Computed values

Cs2Li2GeO4 (space group Ibam)
functional: r2SCAN
formation energy per atom: -1.93 eV per atom